First-principles data

At the transition-state theory on optB88-vdW//r2SCAN+rVV10 level, the reaction O-H* + Hf(NEtMe)4 → O-Hf(NEtMe)3* + HNEtMe (Hf(NEtMe)4 = tetrakis(ethylmethylamido)hafnium) at a full inhibitor layer of butylphosphonic acid (bound by BuPO3H2 + OH* → PC4H10O3* + H2O; 3.4 per nm²) on a-SiO₂ with an OH site density of 4.1 sites/nm² (1.45 nm² cell, gas at 10 Pa) (remark: not checked against measurements; from a constrained structure, not a true saddle; one patch of a glass that a learned potential made; the final products' energy is unknown; the slab has a lower form; with estimated vibrations) shows a log₁₀ of the net reaction rate per surface site (s⁻¹) at 150 °C, side reactions ignored of -59.1, a log₁₀ of the net reaction rate per surface site (s⁻¹) at 250 °C, side reactions ignored of -49.3 and a log₁₀ of the net reaction rate per surface site (s⁻¹) at 350 °C, side reactions ignored of -42.7.